FeTiTaO6 [P42nm]
functional: r2SCAN+U
highest spin moment in any atom-centred sphere: 4.02 μ_B
energy by which the best altermagnetic configuration is favored over the best non-altermagnetic one: -9.0 meV per magnetic atom

Ni5O24P6V [R3]
functional: HSE06 hybrid DFT
calculated minimum direct energy gap: 0.85 eV